Simulation summary

DFT-r2SCAN run on (100)-oriented InLa4Te3 surface [I4/mmm], film 6.4 angstroms in thickness finished: average DOS within approximately ±0.2 eV of the Fermi level = 0.529 states/eV per atom
TASK run on (100)-oriented CrFeYSi2 surface [I-4m2], film 5.8 angstroms in thickness finished: average DOS within approximately ±0.2 eV of the Fermi level = 0.537 states/eV per atom, spin polarization near EF = 2.38 %, largest local spin magnetic moment μ_spin = 3.695 μ_B
optB88-vdW run on (110)-oriented Ti2CoSe4 surface [C2/m], film 10.0 angstroms in thickness finished: average DOS within approximately ±0.2 eV of the Fermi level = 0.585 states/eV per atom, spin polarization near EF = -24.59 %, largest local spin magnetic moment μ_spin = 0.829 μ_B
SG4 run on In2GeSTe2 [I4mm], (110) surface, 11.8 Å film (remark: doubtful) finished: average DOS within approximately ±0.2 eV of the Fermi level = 0.311 states/eV per atom
DFT (LDA) run on PdAg4Zn5 [P4/mmm] finished: average DOS within approximately ±0.2 eV of the Fermi level = 0.294 states/eV per atom
HISS run on (100)-oriented Cu3Ca2O5 surface [Cmmm], film 3.8 angstroms in thickness finished: average DOS within approximately ±0.2 eV of the Fermi level = 0.270 states/eV per atom
DFT-HSE06 run on (010)-oriented SnAg5 surface [C2/m], film 8.8 angstroms in thickness finished: average DOS within approximately ±0.2 eV of the Fermi level = 0.197 states/eV per atom
BEEF-vdW run on (11-20)-oriented Co2TiP2 surface [P-3m1], film 3.6 angstroms in thickness finished: average DOS within approximately ±0.2 eV of the Fermi level = 1.111 states/eV per atom, spin polarization near EF = -44.84 %